Computed values

DFT-r2SCAN run on V3Mo5N8 (P2/m), neutral N vacancy (Vac(N)) (site 3 of 4), 32-atom cell, from the pure elements finished: formation energy = 2.74 eV
AM05 run on Ca2YAgSe4 (P2/m), neutral Ca vacancy (V(Ca)) (site 2 of 2), 32-atom cell, from the pure elements (remark: doubtful: it includes the strain energy of another functional's geometry) finished: formation energy = 4.78 eV
MACE-MPA-0 (machine-learned potential) run on TaMoS3Se (P-3m1), neutral antisite Ta on the Mo sublattice (Ta(Mo)), 36-atom cell, from the pure elements (remark: doubtful: it includes the strain energy of another functional's geometry) finished: formation energy = -0.61 eV
MACE-MPA-0 (machine-learned potential) run on WMoGe2Si2 (P4/mmm), neutral antisite Si on the Mo sublattice (Si(Mo)), 24-atom cell, from the pure elements finished: formation energy = 2.90 eV
r2SCAN+rVV10 run on ScZrRuGa (P4mm), neutral O interstitial (O(i)), 32-atom cell, from the pure elements finished: formation energy = -3.49 eV
DFT-PBEsol run on InGaAl2N4 (P3m1), neutral antisite Al on the Ga sublattice (Al(Ga)) (site 1 of 2), 48-atom cell, from the pure elements finished: formation energy = -1.71 eV
DFT-HSE06 run on VNbO4 (Pmma), neutral O self-interstitial (O(i)), 24-atom cell, from the pure elements (remark: doubtful: it includes the strain energy of another functional's geometry) finished: formation energy = -1.18 eV
r2SCAN+D4 run on Cd4Zn3S5Te2 (R3m), neutral antisite Te on the Cd sublattice (Te(Cd)) (site 2 of 4), 42-atom cell, from the pure elements finished: formation energy = 3.22 eV
PET-OMat-S (machine-learned potential) run on Y3Al4Ge2 (P31m), neutral N interstitial (N(i)), 27-atom cell, from the pure elements finished: formation energy = -1.97 eV
AM05 run on ZrNb2N3 (R32), neutral Nb vacancy (V(Nb)) (site 1 of 2), 48-atom cell, from the pure elements (remark: doubtful: it includes the strain energy of another functional's geometry) finished: formation energy = 3.78 eV
TM run on Ca3MgO4 (P4/mmm), neutral Ca vacancy (V(Ca)) (site 2 of 2), 32-atom cell, from the pure elements (remark: doubtful: it includes the strain energy of another functional's geometry) finished: formation energy = 8.66 eV
r2SCAN+rVV10 run on FeB2O4 (C2/c), neutral antisite B on the Fe sublattice (B(Fe)), 28-atom cell, from the pure elements (remark: not the ground state; doubtful: it includes the strain energy of another functional's geometry) finished: formation energy = 2.96 eV
BEEF-vdW run on rock salt lead monoselenide (Fm-3m), neutral Ar interstitial (Ar(i)), 32-atom cell, Pb-rich (remark: doubtful: it includes the strain energy of another functional's geometry) finished: formation energy = 3.66 eV
PET-OMAD-S (machine-learned potential) run on Hf3CN2 (P4/mmm), neutral N vacancy (site 3 of 3), 48-atom cell, from the pure elements finished: formation energy = 4.10 eV
DFT-PBEsol run on Sr2OsH6 (Fm-3m), neutral Os self-interstitial (Os(i)), 72-atom cell, from the pure elements (remark: doubtful) finished: formation energy = 4.13 eV
DFT-r2SCAN run on Ir6InAl (P4/mmm), neutral In vacancy, 32-atom cell, from the pure elements finished: formation energy = 2.16 eV
PET-MAD-S 1.6 (machine-learned potential) run on Nb2Pt9Au (P4/mmm), neutral H interstitial (H(i)), 24-atom cell, from the pure elements finished: formation energy = 0.78 eV
DFT (LDA) run on Ba2TiNbO6 (Fm-3m), neutral Ba vacancy (V(Ba)), 40-atom cell, from the pure elements (remark: doubtful: it includes the strain energy of another functional's geometry) finished: formation energy = 5.36 eV
TM run on TiTa5C3 (R3), neutral Ti vacancy (V(Ti)), 36-atom cell, from the pure elements (remark: doubtful: it includes the strain energy of another functional's geometry) finished: formation energy = 5.86 eV
DFT-HSE06 run on NaGeP (P63mc), neutral Ge-on-P antisite, 24-atom cell, from the pure elements (remark: doubtful: it includes the strain energy of another functional's geometry) finished: formation energy = 1.43 eV
MS-B86bl run on Rb2PdH6 (Fm-3m), neutral H interstitial, 36-atom cell, from the pure elements (remark: doubtful: it includes the strain energy of another functional's geometry) finished: formation energy = 1.08 eV
r2SCAN+rVV10 run on Rb4MnBr6 (R-3c), neutral Br vacancy, 44-atom cell, from the pure elements (remark: doubtful: it includes the strain energy of another functional's geometry) finished: formation energy = 4.32 eV
DFT-HSE06 run on WAl3 (C2/m), neutral Al vacancy (V(Al)) (site 1 of 6), 32-atom cell, W-rich (remark: doubtful: it includes the strain energy of another functional's geometry) finished: formation energy = 2.45 eV
SOGGA run on Ta3PbS6 (P63/mcm), neutral antisite Pb on the S sublattice (Pb(S)), 40-atom cell, from the pure elements (remark: doubtful: it includes the strain energy of another functional's geometry) finished: formation energy = 3.45 eV